Compound & Space group & Method & Result \\
\hline
Bi3(Se2O5)(SeO3)3F & P21 & r²SCAN & bulk over shear modulus 1.54; longitudinal sound speed 3.20 km/s; transverse sound speed 1.89 km/s; mean sound speed 2.09 km/s; Debye temperature 245 K; minimum lattice thermal conductivity 0.60 W/(m K) \\
I6 K1 Rb2 V1 & R-3 & r2SCAN+U+rVV10 & sizes of spin moments (with spin-orbit coupling, V) 2.01 μB; net spin moment (with spin-orbit coupling) 2.01 μB per formula unit \\
NiTcO5 & C2/c & r2SCAN+U & energy above hull 175 meV/atom; density 3.77 g/cm³ \\
Cs$_{3}$Cr$_{2}$SnCl$_{9}$ & C2, #5 & r2SCAN+U+rVV10 & electron mass (at 6° from [101]) 0.32 m_e; electron mass (at 12° from [10−1]) 1.8 m_e; electron mass (along b) 5.9 m_e \\
ScMn$_{4}$As$_{2}$ & P4$_{2}$/mnm, #136 & r²SCAN & states at the Fermi level per eV per atom of its element (Sc 3d) 0.60; states at the Fermi level per eV per atom of its element (Mn 3d) 0.57; states at the Fermi level per eV per atom of its element (As 4s) 0.005; states at the Fermi level per eV per atom of its element (As 4p) 0.059 \\
Gd3Au7Sn3 & P63/m & r²SCAN & mean Bader charge (Gd) 1.70 e; mean Bader charge (Au) -0.82 e; mean Bader charge (Sn) 0.22 e \\
SnSe & Fmm2, #42 & r2SCAN+rVV10 & interband ε2 (0.5 eV) 0.00; interband ε2 (0.75 eV) 0.16; interband ε2 (1 eV) 8.8; interband ε2 (1.25 eV) 8.2; interband ε2 (1.5 eV) 10; interband ε2 (2 eV) 26 \\
Bi$_{2}$CuScS$_{5}$ & Cmc2$_{1}$, #36 & r²SCAN & shear modulus 20.8 GPa; Young's modulus 49.4 GPa; Poisson ratio 0.19; density 5.52 g/cm³; hydrostatic bulk modulus 21.2 GPa; universal anisotropy index 1.8 \\
KSn$_{2}$VF$_{8}$ & P-1, #2 & r2SCAN+U+rVV10 & formation energy -2.8 eV per atom \\
FrEuBi & P4/nmm, #129 & r2SCAN+rVV10 & electron mass (in the ab plane) 0.27 m_e; electron mass (along c) 0.35 m_e \\
Cu$_{2}$GeSiAs$_{4}$ & I-4, #82 & r²SCAN & electrons per atom (filled shells, As 4s) 1.7; band centre from the Fermi level (filled shells, As 4s) -11.04 eV; electrons per atom (filled shells, As 4p) 3.7; band centre from the Fermi level (filled shells, As 4p) -3.24 eV \\
ScTaAl$_{2}$ & P4/mmm, #123 & r²SCAN & shear modulus 77.2 GPa; Young's modulus 190 GPa; Poisson ratio 0.23; density 6.55 g/cm³; hydrostatic bulk modulus 117 GPa; universal anisotropy index 0.82 \\